- orthorhombic Co2Li2O12S3 (No. 60): r2SCAN+U net magnetic moment 0.00 μB/atom
- orthorhombic In2P2TeZn (No. 31): HSE06, with r2SCAN's spin-orbit correction calculated band gap in the cell 1.39 eV